Calculated properties

Within r²SCAN, Sc2Mn5 (P-1) is found to have a computed E_g of 0.00 eV. SiO₂ (silicon(IV) oxide) (C2/m) was studied in r2SCAN+U+rVV10, where its total magnetic moment per atom equals 0.00 μ_B/atom. Within r²SCAN, KBa₃Sr₄Ta₂V₆O₂₄ (R3̄m) is found to have an energy of the lowest non-ferromagnetic order relative to the ferromagnetic state of 22 meV per magnetic atom. Within r2SCAN+rVV10, Ga₃P₄ (Pmn2₁) is found to have a calculated density of 4.01 g/cm^3, a formation energy with respect to competing phases of 48 meV/atom, a cohesive energy of 3.72 eV per atom and a DOS(E_F) of 0.03 per eV per atom. Within r²SCAN, Sc₃AlCrN₅ (P3m1) is found to have a V/N of 10.2 Å³/atom. The (211) surface of CaCl2 (Fm-3m) was studied in r²SCAN, where its surface energy per unit area equals 0.30 J m-2. Within r2SCAN+U, MnVSiO₄ (Pnma) is found to have a total magnetic moment per atom of 0.00 μ_B/atom. Within r²SCAN, FeGe₂ (iron digermanide) (Pmmm) is found to have a total magnetic moment per atom of 0.59 μ_B/atom. V₅B₂As(105) surface (I4/mcm) was studied in PBEsol, where its surface energy per unit area equals 3.09 J m-2. Within PBEsol, marcasite-type MnSb2 (Pnnm) is found to have a computed E_g of 0.00 eV. Within r2SCAN+rVV10, TiCoNi₂Sb₄ (P3m1) is found to have a heat of formation of -0.35 eV per atom. Within r2SCAN+U, Mn₃O₂(OH)₂ (I2₁3) is found to have a V/N of 11.9 Å³/atom. Within r²SCAN, CuBS₂ (Pna2₁) is found to have a calculated density of 4.07 g/cm^3, a formation energy with respect to competing phases of -12 meV/atom and a cohesive energy of 4.44 eV per atom. Ti₃VFe₄Sb₄ (Pm) was studied in PBEsol+DMFT at 600 K with a fixed double counting, paramagnetic, where its DMFT-calculated electronic gap of the paramagnet equals 0.0 eV, its effective mass enhancement from dynamical mean-field theory equals 2.48, its Sommerfeld parameter γ per f.u. in dynamical mean-field theory (DMFT) equals 96.6 mJ/(mol K²), its highest DMFT-calculated instantaneous local moment along the quantization axis equals 2.49 μB and its largest persistent on-site moment along one axis in the paramagnetic DMFT solution equals 1.57 μB. Within r²SCAN, ScIn4N5 (I4/m) is found to have a total magnetic moment per atom of 0.00 μ_B/atom. MgWSe4 (I-4) was studied in r2SCAN+rVV10, where its total magnetic moment per atom equals 0.00 μ_B/atom. CdZn2TeSe2 (Cc) was studied in AMSET (on r2SCAN's bands), where its electron mobility μ_n in the solar cell equals 548.7 cm² V⁻¹ s⁻¹ and its hole mobility in the cell equals 46.2 cm² V⁻¹ s⁻¹. Within r2SCAN+rVV10, NiTiTe₄ (P3̄m1) is found to have a V/N of 25.1 Å³/atom. LaNbGe3 (P63/mmc) was studied in r²SCAN, where its heat of formation equals -0.68 eV per atom. Within r²SCAN, La2WO5 (I4/m) is found to have a maximum local moment m_max of 0.24 μB, a magnetisation μ_0M of 0.00 T and an energy of the lowest non-ferromagnetic order relative to the ferromagnetic state of -16 meV per magnetic atom. Within r²SCAN, Ta4Mn7Si (P-3m1) is found to have a bulk elastic modulus of 189 GPa. BeF₂ (beryllium difluoride) (P4₂/mnm) was studied in r2SCAN0, where its total magnetic moment per atom equals 0.00 μ_B/atom. CaMgV2O4 (R-3m) was studied in r2SCAN+U, where its maximum local moment m_max equals 2.18 μB, its magnetisation μ_0M equals 0.00 T and its energy of the lowest non-ferromagnetic order relative to the ferromagnetic state equals -181 meV per magnetic atom. Within B3LYP, Rb5GeO3(NH)(NH2) (P-1) is found to have a total magnetic moment per atom of 0.00 μ_B/atom. Within r²SCAN, MgTaO₃ (I4̄m2) is found to have a total magnetic moment per atom of 0.00 μ_B/atom. Within r2SCAN+rVV10, ScNbF7 (I4/mmm) is found to have a calculated density of 3.88 g/cm^3, a formation energy with respect to competing phases of -30 meV/atom and a cohesive energy of 5.66 eV per atom. CoSi₂Bi (P2₁/m) was studied in r2SCAN+rVV10, where its V/N equals 17.8 Å³/atom. CrRuO₅ (P2₁) was studied in r2SCAN+rVV10, where its V/N equals 10.5 Å³/atom. Within r²SCAN, Mn₂RhO₆(210) surface (P4₂/mnm) (remark: may be polar) is found to have a surface energy per unit area of 1.57 J m-2. Ga2(CN2)3 (R-3c) was studied in r2SCAN+rVV10, where its heat of formation equals -0.11 eV per atom. YFe₂B₂ (I4/mmm) was studied in PBEsol, where its G equals 91 GPa and its tensile modulus equals 223 GPa. Within r²SCAN, Na₂Ti₅Se₈ (C2/m) is found to have a bulk elastic modulus of 60 GPa.